Relaxed structures from a DFT study of P on Al's site in InAl3As4 (P-43m)

They can include metastable forms and reference structures, such as a clean host or a free molecule. Learned potentials proposed many of the starting structures, and made any amorphous part.

A periodic cell (Al17As24In6P), relaxed in DD-RSH-CAM:
48
Lattice="-5.7807 -5.7807 5.7807 -5.7807 5.7807 5.7807 -5.7807 0 -11.5614" pbc="T T T"
As -10.059 -1.533 -7.274
As -7.342 1.468 -7.286
Al -8.651 -2.886 -5.769
In -11.558 -0.025 -5.761
In -5.765 0.015 -5.794
Al -8.693 2.893 -5.785
As -10.032 -4.297 -4.278
As -7.264 -1.496 -4.279
As -10.057 1.502 -4.267
P -11.573 -2.884 -2.88
Al -8.639 0.016 -2.896
Al -2.898 -0.006 -2.895
Al -11.565 2.891 -2.89
As -7.273 -4.277 -1.507
As -9.973 -1.478 -1.482
As -4.277 -1.507 -1.502
As -13.068 1.5 -1.509
As -7.273 1.526 -1.512
As -10.054 4.273 -1.513
Al -8.636 -2.889 0.01
In -11.559 -0.017 -0.015
In -5.793 0 -0.006
In -0.024 0.014 0.004
Al -8.671 2.891 -0.004
As -10.047 -4.265 1.499
As -13.068 -1.519 1.492
As -7.279 -1.494 1.527
As -1.512 -1.51 1.509
As -10.059 1.504 1.489
As -4.294 1.504 1.509
As -7.289 4.273 1.505
Al -11.55 -2.879 2.876
Al -5.79 -2.894 2.902
Al -14.433 -0.008 2.898
Al -8.668 0.019 2.889
Al -2.926 -0.021 2.877
Al -11.551 2.888 2.888
Al -5.794 2.887 2.897
As -7.306 -4.27 4.272
As -10.056 -1.492 4.252
As -7.28 1.497 4.296
As -4.295 4.28 4.281
Al -8.709 -2.899 5.769
In -11.553 -0.007 5.783
Al -8.672 2.886 5.783
As -7.356 -1.502 7.268
As -10.062 1.511 7.29
Al -8.696 0.005 8.682

A periodic cell (Al17As24In6P, charge -1, net moment 1 μB), relaxed in DD-RSH-CAM with forces of up to 0.12 eV/Å left:
48
Lattice="-5.7807 -5.7807 5.7807 -5.7807 5.7807 5.7807 -5.7807 0 -11.5614" pbc="T T T"
As -7.272 -1.487 -10.03
As -7.384 1.508 -7.258
As -10.053 -1.553 -7.236
In -5.696 0.058 -5.828
In -11.517 -5.724 -5.709
Al -8.61 -2.891 -5.727
In -11.509 -0.029 -5.703
Al -8.692 2.957 -5.735
As -7.243 -1.415 -4.289
As -9.952 -4.267 -4.214
As -10.002 1.501 -4.226
P -12.339 -3.493 -3.541
Al -5.772 -2.862 -2.909
Al -2.882 0.021 -2.883
Al -11.548 2.887 -2.885
Al -8.671 -0.039 -2.775
Al -14.5 0.084 -2.785
As -10.114 -1.65 -1.68
As -7.253 -4.234 -1.48
As -4.259 -1.497 -1.494
As -7.247 1.544 -1.515
As -10.003 4.28 -1.531
As -13.006 1.511 -1.45
Al -8.686 -2.761 -0.07
In -11.394 -0.079 -0.096
In -5.794 0.002 0.002
Al -8.644 2.896 0.01
As -9.987 -4.226 1.478
As -12.988 -1.479 1.472
As -7.28 -1.497 1.532
As -10.049 1.522 1.504
As -4.303 1.498 1.531
As -7.269 4.294 1.519
Al -11.529 -2.88 2.86
Al -5.807 -2.881 2.931
Al -14.354 0.006 2.889
Al -8.663 0.022 2.898
Al -2.931 -0.017 2.915
Al -5.799 2.879 2.919
As -7.285 -4.278 4.311
As -10.04 -1.507 4.261
As -7.271 1.478 4.341
As -4.308 4.284 4.297
Al -8.691 -2.902 5.814
In -11.526 0.01 5.778
Al -8.654 2.905 5.813
As -7.44 -1.418 7.311
As -10.067 1.542 7.321

A periodic cell (Al17As24In6P, charge -2), relaxed in DD-RSH-CAM with forces of up to 0.11 eV/Å left:
48
Lattice="-5.7807 -5.7807 5.7807 -5.7807 5.7807 5.7807 -5.7807 0 -11.5614" pbc="T T T"
As -7.292 -1.482 -10.004
As -7.456 1.532 -7.347
As -10.09 -1.597 -7.155
In -5.703 0.117 -5.939
Al -8.724 2.943 -5.779
Al -8.57 -2.954 -5.697
In -11.584 -0.059 -5.64
In -11.539 -5.574 -5.537
As -7.197 -1.391 -4.346
As -10.005 1.489 -4.242
As -9.795 -4.288 -4.122
P -12.322 -3.266 -3.496
Al -5.762 -2.855 -2.94
Al -2.862 0 -2.896
Al -11.524 2.891 -2.899
Al -8.64 -0.05 -2.813
Al -14.594 0.14 -2.722
As -10.075 -1.66 -1.711
As -9.965 4.287 -1.562
As -7.212 -4.264 -1.512
As -4.258 -1.498 -1.501
As -12.981 1.516 -1.475
As -7.237 1.543 -1.538
Al -8.655 -2.785 -0.104
In -11.379 -0.1 -0.134
In -5.809 -0.001 -0.004
Al -8.636 2.895 -0.007
As -9.952 -4.263 1.438
As -12.916 -1.59 1.41
As -7.299 -1.495 1.526
As -10.044 1.512 1.48
As -7.245 4.28 1.507
As -4.34 1.467 1.562
Al -11.476 -2.924 2.832
Al -14.232 -0.079 2.813
Al -8.68 0.016 2.902
Al -5.842 -2.861 2.959
Al -3 -0.072 2.956
Al -5.795 2.893 2.957
As -7.298 -4.288 4.322
As -10.026 -1.547 4.263
As -7.282 1.472 4.349
As -4.404 4.351 4.384
In -11.488 0.005 5.775
Al -8.655 2.913 5.82
Al -8.691 -2.952 5.873
As -7.647 -1.332 7.316
As -10.103 1.591 7.338

A periodic cell (Al17As24In6P), relaxed in DD-RSH-CAM:
48
Lattice="-5.7807 -5.7807 5.7807 -5.7807 5.7807 5.7807 -5.7807 0 -11.5614" pbc="T T T"
As -7.284 -1.504 -10.043
As -10.061 -1.524 -7.259
As -7.346 1.479 -7.276
In -11.566 -5.769 -5.763
Al -8.64 -2.871 -5.755
In -5.718 0.027 -5.792
Al -8.681 2.934 -5.755
In -11.539 -0.01 -5.736
As -9.997 -4.319 -4.271
As -7.262 -1.457 -4.285
As -10.031 1.507 -4.255
P -11.861 -3.108 -3.104
Al -2.887 0.005 -2.888
Al -11.557 2.889 -2.884
Al -8.662 -0.007 -2.847
Al -14.485 0.052 -2.831
As -10.078 -1.568 -1.596
As -7.262 -4.25 -1.495
As -4.268 -1.507 -1.506
As -13.047 1.512 -1.474
As -7.265 1.525 -1.507
As -10.031 4.272 -1.517
In -11.49 -0.039 -0.051
Al -8.675 -2.837 -0.037
In -5.788 -0.008 -0.006
Al -8.655 2.891 0.005
As -10.018 -4.243 1.5
As -13.027 -1.492 1.49
As -7.288 -1.5 1.513
As -10.05 1.507 1.494
As -4.295 1.501 1.513
As -7.278 4.278 1.516
Al -11.546 -2.884 2.88
Al -5.796 -2.881 2.905
Al -14.389 -0.007 2.915
Al -8.666 0.012 2.888
Al -2.93 -0.024 2.877
Al -11.551 2.901 2.871
Al -5.792 2.88 2.908
As -7.291 -4.27 4.289
As -10.052 -1.494 4.266
As -7.283 1.486 4.313
As -4.291 4.278 4.285
Al -8.708 -2.905 5.774
In -11.552 0.003 5.786
Al -8.67 2.895 5.793
As -7.387 -1.475 7.293
As -10.066 1.524 7.302

A periodic cell (Al17As24In6P, charge -1, atomic moments summing to 0.5 μB), relaxed in r2SCAN:
48
Lattice="-5.7807 -5.7807 5.7807 -5.7807 5.7807 5.7807 -5.7807 0 -11.5614" pbc="T T T"
As -10.03 -1.582 -7.26
As -7.412 1.426 -7.283
In -5.72 0.007 -5.85
Al -8.692 2.902 -5.801
In -11.451 -5.702 -5.699
Al -8.669 -3.001 -5.716
In -11.499 -0.07 -5.737
As -7.245 -1.482 -4.338
As -10.055 1.507 -4.257
As -10.104 -4.162 -4.143
Al -5.773 -2.875 -2.913
Al -8.613 0.008 -2.908
Al -2.871 0.001 -2.905
Al -11.573 2.886 -2.888
P -12.315 -2.286 -2.262
As -10.01 4.273 -1.562
As -7.261 -4.301 -1.546
As -9.925 -1.492 -1.516
As -4.243 -1.516 -1.525
As -13.047 1.495 -1.507
As -7.244 1.52 -1.515
Al -8.613 -2.895 -0.03
In -11.508 -0.044 -0.049
In -5.783 -0.033 -0.027
Al -8.663 2.89 -0.023
As -10.021 -4.272 1.473
As -13.033 -1.527 1.478
As -7.277 -1.505 1.513
As -10.048 1.523 1.493
As -4.301 1.471 1.503
As -7.276 4.263 1.498
Al -2.931 -0.085 2.841
Al -14.452 0.033 2.773
Al -11.536 -2.89 2.858
Al -5.797 -2.888 2.909
Al -8.662 0.015 2.876
Al -5.796 2.869 2.908
As -10.036 -1.513 4.242
As -7.266 -4.313 4.285
As -7.266 1.455 4.316
As -4.322 4.277 4.276
Al -8.709 -2.96 5.74
In -11.536 -0.012 5.767
Al -8.659 2.874 5.781
As -7.412 -1.501 7.247
As -7.259 4.272 7.243
As -10.079 1.524 7.292
Al -8.705 0.01 8.69
